HgZn4Te5 (R3m, #160) was studied in DFT-PBEsol, where its second-order elastic constant C13 equals 29.48 GPa, its second-order elastic constant C33 equals 89.28 GPa, its second-order elastic constant C44 equals 18.77 GPa, its Poisson's ratio (Voigt–Reuss–Hill average) equals 0.307, its longitudinal acoustic velocity (polycrystalline average) equals 3.492 km s⁻¹ and its shear sound speed (polycrystalline) equals 1.842 km s⁻¹. GeBiTe3 (R-3, #148) was studied in HSE06+D3(BJ), where its second-order elastic constant C13 equals 19.56 GPa, its second-order elastic constant C33 equals 39.84 GPa, its second-order elastic constant C44 equals 23.41 GPa and its Poisson's ratio (Voigt–Reuss–Hill average) equals 0.244. BaPtGa (P-6m2, #187) was studied in BLYP, where its second-order elastic constant C13 equals 32.62 GPa, its second-order elastic constant C33 equals 60.83 GPa, its second-order elastic constant C44 equals 13.52 GPa, its Poisson's ratio (Voigt–Reuss–Hill average) equals 0.387, its longitudinal acoustic velocity (polycrystalline average) equals 2.904 km s⁻¹ and its shear sound speed (polycrystalline) equals 1.245 km s⁻¹. Mg2HgSSe2 (P3m1, #156) was studied in DFT-PBEsol, where its second-order elastic constant C13 equals 35.51 GPa, its second-order elastic constant C33 equals 79.37 GPa, its second-order elastic constant C44 equals 12.71 GPa, its Poisson's ratio (Voigt–Reuss–Hill average) equals 0.366, its longitudinal acoustic velocity (polycrystalline average) equals 3.880 km s⁻¹ and its shear sound speed (polycrystalline) equals 1.786 km s⁻¹. Within DFT-PBEsol, La2SbTe (R-3m) is found to have a second-order elastic constant C13 of 48.46 GPa, a second-order elastic constant C33 of 79.23 GPa, a second-order elastic constant C44 of 51.56 GPa, a polarization-averaged intraband plasma energy of 3.954 eV, a basal-plane Drude plasma energy ħω_p of 3.919 eV and a c-axis Drude plasma frequency of 4.023 eV. Within PBEsol+D3, Ag3SF (R3, #146) is found to have a second-order elastic constant C13 of 62.30 GPa, a second-order elastic constant C33 of 79.62 GPa, a second-order elastic constant C44 of 10.29 GPa, a Poisson's ratio (Voigt–Reuss–Hill average) of 0.428, a longitudinal acoustic velocity (polycrystalline average) of 3.399 km s⁻¹ and a shear sound speed (polycrystalline) of 1.202 km s⁻¹. Within DFT (LDA), Ba2SrB2O6 (R-3m) is found to have a second-order elastic constant C13 of 59.98 GPa, a second-order elastic constant C33 of 90.94 GPa, a second-order elastic constant C44 of 24.71 GPa, a Poisson's ratio (Voigt–Reuss–Hill average) of 0.329, a longitudinal acoustic velocity (polycrystalline average) of 5.208 km s⁻¹ and a shear sound speed (polycrystalline) of 2.631 km s⁻¹. MnPt5Fe2 (I4/mmm, #139) was studied in DFT-PBEsol (remark: not the ground state), where its second-order elastic constant C13 equals 181.9 GPa, its second-order elastic constant C33 equals 329.4 GPa, its second-order elastic constant C44 equals 125.0 GPa, its max. atomic spin moment m_s equals 3.570 Bohr magnetons, its Poisson's ratio (Voigt–Reuss–Hill average) equals 0.314 and its longitudinal acoustic velocity (polycrystalline average) equals 4.631 km s⁻¹. Within DFT-PBEsol, Y2TiInN (P4/mmm, #123) is found to have a second-order elastic constant C13 of 72.94 GPa, a second-order elastic constant C33 of 231.3 GPa, a second-order elastic constant C44 of 75.93 GPa, a max. atomic spin moment m_s of 0.555 Bohr magnetons, a polarization-averaged intraband plasma energy of 2.890 eV and a basal-plane Drude plasma energy ħω_p of 2.880 eV. Within DFT-PBEsol, InGa4AlP6 (P3m1) is found to have a second-order elastic constant C13 of 41.32 GPa, a second-order elastic constant C33 of 166.1 GPa, a second-order elastic constant C44 of 41.00 GPa, a Poisson's ratio (Voigt–Reuss–Hill average) of 0.258, an empirical-model Hv of 7.062 GPa and a longitudinal acoustic velocity (polycrystalline average) of 5.993 km s⁻¹. Within DFT-PBEsol, Cu3TaS3Te (R3m, #160) is found to have a second-order elastic constant C13 of 32.07 GPa, a second-order elastic constant C33 of 77.35 GPa, a second-order elastic constant C44 of 35.41 GPa, a Poisson's ratio (Voigt–Reuss–Hill average) of 0.239, a longitudinal acoustic velocity (polycrystalline average) of 3.771 km s⁻¹ and a shear sound speed (polycrystalline) of 2.210 km s⁻¹. Mg2CdHgTe4 (I-4, #82) was studied in PBEsol+D3, where its second-order elastic constant C13 equals 39.79 GPa, its second-order elastic constant C33 equals 54.37 GPa, its second-order elastic constant C44 equals 16.08 GPa, its Poisson's ratio (Voigt–Reuss–Hill average) equals 0.383, its longitudinal acoustic velocity (polycrystalline average) equals 3.263 km s⁻¹ and its shear sound speed (polycrystalline) equals 1.421 km s⁻¹.